bond-breaking step SiH(CH₃)₃* → Si(CH₃)₃* + H* on oxygen-precovered ruthenium (0001), 9.8 O nm⁻², surface cell area 1.02 nm² by harmonic transition-state theory on optB88-vdW//rev-vdW-DF2 (remark: the same calculation in rev-vdW-DF2 missed its lab check on clean surfaces' barriers; any barrier to entering the layer is left out; may be too fast, as any rise to the separated fragments isn't counted) => log10 of the reactive sticking coefficient at 300 °C, neglecting site blocking by the layer 0.0
HCHO(ads) → CH₂(ads) + O(ads) on MeCp-covered Rh(111) (1.9 MeCp/nm²), surface cell area 1.57 nm² by harmonic transition-state theory on optB88-vdW//rev-vdW-DF2 (remark: the same calculation in rev-vdW-DF2 missed its lab check on clean surfaces' barriers; any barrier to entering the layer is left out) => log10 of the reactive sticking coefficient at 300 °C, neglecting site blocking by the layer -3.4
bond-breaking step MoO₂I₂* → MoOI₂* + O* on silicon-precovered molybdenum (321), 5.4 Si nm⁻², surface cell area 1.11 nm² by harmonic transition-state theory on rev-vdW-DF2 (remark: this method missed its lab check on clean surfaces' barriers; may be too fast, as any rise to the separated fragments isn't counted) => log10 of the reaction probability per incident gas molecule at 300 °C 0.0
the reaction Si2H6* → SiH3SiH2* + H* on Ir(111) precovered with 2.5 Me-amd per nm², 1.61 nm² cell, Me-amd: N,N'-dimethylacetamidinate by harmonic transition-state theory on rev-vdW-DF2 (remark: this method missed its lab check on clean surfaces' barriers; the saddle is mainly another motion than the bond's breaking; further bonds break past the saddle) => log10 of the reactive sticking coefficient at 300 °C, neglecting site blocking by the layer -2.5